Calculated properties

r²SCAN gives Zn substituting for Si in HfSiO4 [I41/amd] (1 in 8) a net spin moment of the cell of 2 μB and a largest spin moment on one atom of 0.321 μB.
r²SCAN+D3(BJ)-ATM gives Lu(Hf) in cubic HfV2O7 [Pa-3] (1 in every 4 substituted) a net spin moment of the cell of 1 μB and a largest spin moment on one atom of 0.062 μB.
PBEsol gives Se(I) (site 4 of 4) in monoclinic CsFeI4 [P21/c] (1 in every 16 substituted) (remark: not the ground state) a net spin moment of the cell of 19 μB and a largest spin moment on one atom of 3.548 μB.
HSE06 predicts that C(O) (site 3 of 3) in orthorhombic Ta2O5 [Pmmn] (with 5% carbon) has a net spin moment of the cell of 0.001 μB.
DD-r²SCANH gives Ba(K) in cubic RbKHgTe [F-43m] (1 in every 8 substituted) (remark: doubtful) a net spin moment of the cell of 1 μB.
LDA predicts that Sn(Ga) (site 2 of 2) in triclinic MnGa2S2Se2 [P1] (1 in every 10 substituted) has a net spin moment of the cell of 24 μB and a largest spin moment on one atom of 4.355 μB.
PBEsol predicts that V(In)[0] (site 1 of 2) in monoclinic CdIn2S2Se2 [C2] (35-site supercell) has a net spin moment of the cell of 1 μB and a largest spin moment on one atom of 0.134 μB.
MS-PBEl gives N(O) in monoclinic MgH4O2At2 [C2/m] (1 in every 8 substituted) a net spin moment of the cell of 0.998 μB and a largest spin moment on one atom of 0.566 μB.
r²SCAN+rVV10 gives Br(Fe) in rhombohedral LiLa2FeO6 [R-3] (1 in every 4 substituted) (remark: not the ground state) a net spin moment of the cell of 9 μB and a largest spin moment on one atom of 2.447 μB.
optB88-vdW predicts that V(Sr)[0] in tetragonal Sr2FeAlO6 [P4/mmm] (40-site supercell) (remark: doubtful) has a net spin moment of the cell of 14.87 μB.
r²SCAN+rVV10 gives Co(Zn) in zinc-blende ZnS (with 25% cobalt) a net spin moment of the cell of 3 μB and a largest spin moment on one atom of 2.418 μB.
r²SCAN+D3(BJ)-ATM predicts that Pt substituting for Ta in wolframite InTaO4 [P2/c] (12.5% Pt) has a net spin moment of the cell of 1 μB and a largest spin moment on one atom of 0.327 μB.
PBEsol gives Ga(Si) in post-perovskite MgSiO3 (1 in every 6 substituted) a net spin moment of the cell of 0.984 μB and a largest spin moment on one atom of 0.093 μB.
PBEsol predicts that V(Cs)[0] (5-fold site) in orthorhombic Cs2TeOF4 [Cmcm] (32-site supercell) has a net spin moment of the cell of 1 μB and a largest spin moment on one atom of 0.080 μB.
PBEsol predicts that Ru(Cu) in tetragonal CuPN2 [I-42d] (with 25% ruthenium) (remark: doubtful: the moment doesn't fit the electron count, so bands are partly filled on this k-mesh) has a net spin moment of the cell of 0.618 μB and a largest spin moment on one atom of 0.313 μB.
rVV10 predicts that a neutral S-on-Mn antisite in Mn2SCl2 [C2/m] (30-atom cell) has a net spin moment of the cell of 5 μB and a largest spin moment on one atom of 4.242 μB.
r²SCAN predicts that Pb(In) in hexagonal Ni3In [P63/mmc] (1 in every 6 substituted) (remark: doubtful) has a net spin moment of the cell of 3.878 μB.
r²SCAN+SOC gives Fe(Ir) in ullmannite-type IrSbSe [P213] (1 in every 8 substituted) a net spin moment of the cell of 1.012 μB, a largest spin moment on one atom of 1.545 μB and a largest orbital moment on one atom, in size of 0.047 μB.
r²SCAN predicts that Tl substituting for Sn in RbSnCl3 [R-3] (25% Tl) has a net spin moment of the cell of 1 μB and a largest spin moment on one atom of 0.299 μB.
r²SCAN+rVV10 predicts that Mn(Ca)[0] in orthorhombic Ca2MnWN4 [Pmn21] (32-site supercell) has a net spin moment of the cell of 5 μB and a largest spin moment on one atom of 4.146 μB.
r²SCAN+rVV10 predicts that Zn substituting for Ag (site 2 of 2) in Ag2SbAlTe4 [I-4] (1 in 10) (remark: doubtful: it relaxed to a cell whose proportions differ from the given one's by over 8%) has a net spin moment of the cell of 1 μB and a largest spin moment on one atom of 0.335 μB.
PBEsol+D3(BJ) gives N(O) in trigonal CdGeTeO6 [P312] (1 in every 18 substituted) a net spin moment of the cell of 1 μB and a largest spin moment on one atom of 0.307 μB.
r²SCAN+D3(BJ) gives Mg(Al) in monoclinic AlSBr [C2/m] (1 in every 12 substituted) a net spin moment of the cell of 1 μB and a largest spin moment on one atom of 0.480 μB.
r²SCAN predicts that Ge(Al) (next to 6 Al, 3 Co, 4 Ir and 1 Rh) in rhombohedral Ir2RhCoAl4 [R-3m] (1 in every 16 substituted) (remark: doubtful) has a net spin moment of the cell of 4.029 μB.
HSE06 predicts that V(Pb)[0] in a sheet of BaPbI (24-site supercell) (remark: doubtful) has a net spin moment of the cell of 2 μB.
r²SCAN+D4 gives V(Zn)[0] (site 2 of 3) in trigonal Zn6S5Se [P31m] (36-site supercell) (remark: doubtful: the moment doesn't fit the electron count, so bands are partly filled on this k-mesh) a net spin moment of the cell of 1.619 μB and a largest spin moment on one atom of 0.287 μB.
HSE06 gives In7RuSb8 [P-4m2] (far pair) a net spin moment of the cell of 2 μB and a largest spin moment on one atom of 0.675 μB.
rev-vdW-DF2 gives Ir(Ni) in O1-NiO2 [P-3m1] (1 in every 9 substituted) a net spin moment of the cell of 0.909 μB and a largest spin moment on one atom of 0.427 μB.
HISS gives Co(Se)[0] in shandite Co3Sn2Se2 [R-3m] (28-site supercell) (remark: doubtful) a net spin moment of the cell of 18.99 μB.
SCAN+rVV10 gives Fe(Mg) in tetragonal BaMgBiF [P4/nmm] (1 in every 8 substituted) a net spin moment of the cell of 4 μB and a largest spin moment on one atom of 3.317 μB.
HSE06 gives Se(As) in orthorhombic Al3BP3As [Pmm2] (1 in every 4 substituted) (remark: doubtful) a net spin moment of the cell of 0.000 μB and a largest spin moment on one atom of 0.000 μB.
AM05 predicts that V substituting for Ti in SnB2TiO6 [R-3] (1 in 4) has a net spin moment of the cell of 1 μB and a largest spin moment on one atom of 0.974 μB.